[r2SCAN] strontium oxide (Sr12O11) in P2/m: calculated energy gap = 0.00 eV
[r2SCAN] Al3BC in Pnma: net spin moment = 0.00 μ_B/atom
[r2SCAN+U] FeSbO3 in R-3, (0001) face: E_surf = 0.03 J m-2
[r2SCAN+rVV10 with independent particles and HSE06's gap, at long wavelengths] titanium tin oxide (TiSn5O12) in P2/c, gap: HSE06, wavelength: 589, thickness: 500: static refractive index in the independent-particle approximation = 2.03, zero-frequency birefringence at the independent-particle level = 0.043
[r2SCAN] barium indium telluride (BaIn2Te4) in I422: mass density = 5.39 g/cm^3, decomposition energy (negative if stable) = 14 meV/atom, E_coh per atom = 3.24 eV atom⁻¹
[HSE06] KLi5Nb6O12 in P31m: calculated energy gap = 1.19 eV
[r2SCAN+rVV10] Sc5Se6S2 in R-3m: volume per atom = 23.6 A^3/atom
[r2SCAN] sulvanite-type copper tantalum sulfide in P-43m, (311) face (remark: may be polar): E_surf = 0.68 J m-2
[r2SCAN] intermetallic Fe6Ni7Al14 in R-3, neutral vacant Fe site, Fe-rich: defect formation energy = 0.00 eV
[r2SCAN+rVV10] CdAlSbSe in R3m: bulk modulus B0 = 55 GPa
[r2SCAN, without spin-orbit coupling, over all directions] lithium copper aluminum sulfide (LiCuAl2S4) in I-4: effective mass of electrons = 0.43 m_0
[r2SCAN+U] LiLa2MoO6 in P21/c, (10-1) surface, on: anion: anion-site hydrogen adsorption energy ΔE_ads = -0.52 eV
[r2SCAN+U] lithium iron oxide (Li3FeO4) in I-43m: calculated energy gap = 1.36 eV
[r2SCAN] intermetallic Th6Pd16Al7 in Fm-3m: formation energy per atom = -0.88 eV atom⁻¹
[HSE06] CdAl2SiP4 in I-4: calculated energy gap = 2.07 eV
[r2SCAN] BiGeTaO6 in P312: shear modulus G = 70 GPa, Young's modulus E = 182 GPa